Simulation summary

Compound  Space group  Theory  Result
Ta2Nb4C3P3  C2/c  r2SCAN  mean Bader charge (Ta) 1.72 e; mean Bader charge (Nb) 1.54 e; mean Bader charge (C) -1.90 e; mean Bader charge (P) -1.30 e
H6Li3MnNa  No. 166  r²SCAN shifted to the HSE06 gap  theoretical onset above band gap 0.09 eV; onset of direct absorption at 10 per μm 4.27 eV; direct absorption at 589 nm 0.00 per μm; efficiency of an ideal solar cell 0.5 μm thick by direct absorption 5.6 %
Sb2Se6SmTl3  No. 12  r²SCAN+rVV10  electron density of states mass 0.23 m_e; effective density of conduction states at 300 K 2.7e+18 per cm³; distance to the next conduction band 0.78 eV; hole mass 1.1 m_e; hole density of states mass 1.5 m_e; effective density of valence states at 300 K 4.5e+19 per cm³
Pd$_3$Ag$_2$As$_2$  C2/m, no. 12  r2SCAN  mean interband ε2 from 800 to 2500 nm 38
Sc$_3$CuN  Imma, no. 74  r2SCAN  mean Bader charge (Sc) 1.51 e; mean Bader charge (Cu) -2.48 e; mean Bader charge (N) -2.03 e
CaMgTe2  R-3m  r²SCAN+rVV10  electron mass (in the ab plane) 0.54 m_e; electron mass (along c) 0.25 m_e
Mg2CuAg5  Pbam  r2SCAN  states at the Fermi level per eV per atom of its element (Cu 3d) 0.083; states at the Fermi level per eV per atom of its element (Ag 4d) 0.040
Ti$_2$Rh$_4$Zn$_3$  P-3m1, no. 164  r2SCAN  bulk modulus 189 GPa
Sr$_3$Zn$_4$  Immm, no. 71  r2SCAN  mean Bader charge (Sr) 1.27 e; mean Bader charge (Zn) -0.95 e
Ca$_3$Ir$_4$Si$_4$  Immm, no. 71  r2SCAN  interband ε2 (0.5 eV) 47; interband ε2 (0.75 eV) 48; interband ε2 (1 eV) 31; interband ε2 (1.25 eV) 24; interband ε2 (1.5 eV) 20; interband ε2 (2 eV) 17
Mg$_2$PtAg  P4/mmm, no. 123  r2SCAN  volume 16.8 Å³ per atom
Cu4MgNd  No. 216  r2SCAN  mean Bader charge (Nd) 1.29 e; mean Bader charge (Mg) 1.49 e; mean Bader charge (Cu) -0.69 e
Ba$_5$V$_5$O$_{14}$  C2, no. 5  r²SCAN+U  mean Bader charge (Ba) 1.60 e; mean Bader charge (V) 2.01 e; mean Bader charge (O) -1.29 e
Sr2MnO3F  P4/nmm  r²SCAN+U  mean electron effective mass 1.30 electron masses
Ba$_3$SrCl$_8$  I4/mmm, no. 139  r²SCAN+rVV10  volume 31.2 Å³ per atom
Ca3InSn3  C2/m  r2SCAN  field gradient Vzz (In) 2.73 ×10²¹ V/m²; field gradient's asymmetry (In) 0.54; quadrupole coupling size (In) 50.9 MHz; highest NQR line (In) 8.28 MHz
ErNb$_6$Sn$_5$  R-3m, no. 166  r2SCAN  interband ε2 (3 eV) 17; interband ε2 (5 eV) 13
RbKUF$_6$  P-31c, no. 163  r²SCAN+U  nearest neighbours (U–F) 2.19 Å; nearest neighbours (K–F) 2.66 Å; nearest neighbours (Rb–F) 2.83 Å
FrNa$_4$I$_5$  C2/m, no. 12  r²SCAN+rVV10  mean Bader basin volume (Fr) 45.2 Å³; mean Bader basin volume (Na) 10.7 Å³; mean Bader basin volume (I) 58.6 Å³
Sr$_2$NiCu$_3$  Fmmm, no. 69  r2SCAN  colour CIELAB (L*) 76; colour CIELAB (a*) 1; colour CIELAB (b*) -3; colour CIELAB (C*) 3
B2 LuMg  -  r2SCAN  states at the Fermi level 1.00 per eV per atom
Cs$_2$Ni$_3$Se$_4$  Fmmm, no. 69  r²SCAN+rVV10  field gradient Vzz (Cs) -5.80 ×10²¹ V/m²; field gradient's asymmetry (Cs) 0.43; quadrupole coupling size (Cs) 0.481 MHz; highest NQR line (Cs) 0.101 MHz; field gradient Vzz (Se) -2.64 ×10²¹ V/m²; field gradient's asymmetry (Se) 0.30
Y2Ir4AlGe3  P-4m2  r2SCAN  states at the Fermi level 0.60 per eV per atom
TlCrBr$_3$  Pm-3m, no. 221  r²SCAN+U+rVV10  volume 28.1 Å³ per atom